Calculated properties

When Rh2ZnPdBi8 (I4/mmm) is calculated with PET-OMat-S (machine-learned potential), the VRH shear modulus G is 18.75 GPa, the VRH Young's modulus is 51.26 GPa, the highest phonon frequency at q = 0 for the cell used in the calculation is 124.7 1/cm, the ΔH_mix relative to RhPdBi₄ (P4/mmm) and RhZnBi₄ (P4/mmm) is -5.369 meV atom⁻¹, the VRH Poisson's ratio is 0.366 and the speed of sound (longitudinal, polycrystalline) is 2.897 km s⁻¹.

We ran r2SCAN+SOC on Si substituting for Ga (site 4 of 5) in Ga5Al3N5P3 (P3m1) (1 in 15) and found that its ΔE_sub is 0.35 eV.

When the (11-20) surface of Ag5Cu3 (R3m) (5.6 Å film) is calculated with DFT (PBEsol), the average DOS within approximately ±0.2 eV of the Fermi level is 0.350 states/eV per atom.

We ran DFT (PBEsol) on a (001) slab of CsTiTe₂ (C2/c) (8.8 Å film) and found that its net magnetic moment μ is 0.25 μ_B/atom.

When the Au_Pd defect (site 5 of 7) in Pd₁₃Ag₃ (Amm2) (1 in 26) is calculated with SOGGA11, the average DOS within approximately ±0.4 eV of the Fermi level is 1.399 states/eV per atom.

When the neutral Va_O defect (site 2 of 5) in NaBaScSi₂O₇ (P2₁/m) (24-atom cell) is calculated with hybrid DFT (HSE06), the calculated widest band gap in the vicinity of the Fermi level is 3.950 eV and the calculated ε(lowest unoccupied) − ε(highest occupied) is 3.950 eV.

We ran r2SCAN+D3(BJ)-ATM+SOC on the (100) surface of Sc5GeTe4 (I4/m) (9.1 Å film) (remark: doubtful: it includes the strain energy of another functional's geometry) and found that its E_surf is 0.98 J/m2.

We ran DFT (r2SCAN) on the Se_Br defect in silver tetrabromomercurate (Ag₂HgBr₄) (I-42m) (1 in 20) and found that its total magnetic moment per cell is 1 μ_B and its maximum atom-resolved spin moment is 0.347 μ_B.

When the (110) surface of VMn2Ga (Fm-3m) (4.1 Å film) is calculated with LDA+SOC (remark: doubtful: it includes the strain energy of another functional's geometry), the E_surf is 2.51 J/m2.

We ran PET-OMat-S (machine-learned potential) on BaPt₃ (R-3m) and found that its VRH shear modulus G is 24.45 GPa, its VRH Young's modulus is 65.93 GPa, its elastic modulus C11 is 216.2 GPa, its elastic modulus C12 is 88.56 GPa, its elastic modulus C13 is -1.60 GPa and its elastic modulus C33 is 115.1 GPa.

We ran DFT (r2SCAN) on the P_As defect in ordered In₀.₆Al₀.₄As₀.₂Sb₀.₈ (I-4m2) (1 in 5) and found that its calculated widest band gap in the vicinity of the Fermi level is 0.439 eV and its calculated ε(lowest unoccupied) − ε(highest occupied) is 0.439 eV.

We ran TM on Y₃Au₂Ag₃ (P-62m) and found that its average DOS within approximately ±0.2 eV of the Fermi level is 0.623 states/eV per atom.

We ran hybrid DFT (HSE06) on the Ni_Mn defect (4-fold site) in Y₃Mn₃S₈ (R-3m) (1 in 6) (remark: not the ground state; doubtful) and found that its total magnetic moment per cell is 21 μ_B and its maximum atom-resolved spin moment is 4.415 μ_B.

When BaAgZn₂Pb (Imm2) is calculated with MS1, the average DOS within approximately ±0.4 eV of the Fermi level is 0.463 states/eV per atom.

We ran HSE12s on the neutral Ge_Ga defect in Ca₃Pd₂Ga₃Ge (P31m) (27-atom cell) and found that its average DOS within approximately ±0.4 eV of the Fermi level is 0.318 states/eV per atom.

When the Te_Se defect (site 1 of 2) in Y₄AsSe₃ (Cmmm) (1 in 12) is calculated with DFT (PBEsol), the average DOS within approximately ±0.4 eV of the Fermi level is 0.405 states/eV per atom.

We ran DFT (r2SCAN) on a neutral Ni vacancy (6-fold site) in V6Ni7 (R-3m) (52-atom cell) and found that its average outward breathing displacement of the defect's nearest neighbours is -0.125 Å and its maximum displacement of a host atom from its unrelaxed position is 0.143 Å.

When Cs substituting for Ba in Ba2Se3 (Cmc21) (1 in 12) is calculated with r2SCAN+D3(BJ), the total magnetic moment per cell is 1 μ_B and the maximum atom-resolved spin moment is 0.178 μ_B.

When Te substituting for Cl (site 1 of 3) in CsAlCl4 (Pnma) (1 in 32) is calculated with hybrid DFT (HSE06), the lattice parameter along the a axis is 11.90 Å, the lattice constant b is 7.283 Å, the lattice parameter c is 9.834 Å, the mean distance between the dopant and the closest atom is 2.576 Å and the change in cell volume per atom is 2.343 %.

We ran hybrid DFT (HSE06) on InGaS2Se (Cm) and found that its volume per atom is 25.6 Å^3/atom.

We ran hybrid DFT (HSE06) on NbCoGe (Pnma) and found that its calculated energy band gap is 0.00 eV.

We ran PET-OMAD-S (machine-learned potential) on Y₃Zn₂Ga (P4/mmm) and found that its wavenumber of the lowest-lying optical phonon at the Brillouin zone centre (negative if imaginary) is 79.95 1/cm.

We ran DFT (PBEsol) on hafnium-site vanadium in a sheet of Hf₃S₄Se₂ (1 in 12) and found that its total magnetic moment per cell is 1 μ_B and its maximum atom-resolved spin moment is 0.956 μ_B.

When the (100) surface of Zr2TiO6 (P42/mnm) (9.5 Å film) is calculated with hybrid DFT (HSE06), the calculated minimum vertical band gap is 4.677 eV.

We ran DFT (LDA) on the Ga_Al defect (site 3 of 4) in Ti₅Mo₃Al₄N₄ (P3m1) (8.33% Ga) and found that its average DOS within approximately ±0.4 eV of the Fermi level is 0.551 states/eV per atom.

We ran hybrid DFT (HSE06) on the Cd_Pd defect in Pd₂B (Pnnm) (1 in 16) and found that its ΔE_sub is 1.45 eV.

When the neutral Va_Ca defect in ordered Sr₀.₅Ca₀.₅TiO₃ (I-42m) (40-atom cell, from the pure elements) is calculated with DFT (PBEsol) (remark: doubtful), the defect formation enthalpy ΔH_f is 8.82 eV.

We ran WC on the Ta_Sc defect in Sc₂Pd₄ZnIn (R-3m) (1 in 8) and found that its average DOS within approximately ±0.4 eV of the Fermi level is 0.557 states/eV per atom.

When a 2D form of TlGeF₂Br (P2₁/m) (2 layers) is calculated with DFT (LDA) (remark: doubtful: the cell may not be fully relaxed), the calculated energy band gap is 2.42 eV.

When the neutral Va_Zr defect in Y₃Zr₃TaN₈ (R-3m) (30-atom cell) is calculated with r2SCAN+rVV10, the average DOS within approximately ±0.4 eV of the Fermi level is 0.099 states/eV per atom.

We ran r2SCAN+D3(BJ) on the neutral Va_Se defect (site 1 of 5) in TaPt₂SSe₅ (Cm) (36-atom cell) (remark: doubtful: the average over energy may be far from the value at the Fermi level itself, and can even change the other way) and found that its average DOS within approximately ±0.4 eV of the Fermi level is 0.255 states/eV per atom.

When the Zr_Ti defect in Cu3Au-type TiIr₃ (1 in 8) is calculated with SevenNet-0 (machine-learned potential), the ΔE_sub is 0.24 eV.